Calculated properties

At the r2SCAN molecular dynamics level, the recoil ejection of S from the surface of bare zinc-blende ZnS(110) (S atom 2.05 Å below the topmost atom, with 4 S-Zn bonds to the surface, 10.14 eV recoil along the outward surface normal, 1.22 nm² cell, 0 K, single trajectory) shows a mag. moment on the S (atomic spheres, 7.01 fs) of 0.00 μ_B, a mag. moment on the S (atomic spheres, 14.68 fs) of 0.00 μ_B, a mag. moment on the S (atomic spheres, 23.01 fs) of 0.00 μ_B, a mag. moment on the S (atomic spheres, 32.09 fs) of 0.00 μ_B, a mag. moment on the S (atomic spheres, 43.26 fs) of 0.63 μ_B and a mag. moment on the S (atomic spheres, 56.77 fs) of 0.72 μ_B.